First-principles data

* BiPt$_2$Y$_2$Sb (R3m): r²SCAN+rVV10 formation energy -1.26 eV/atom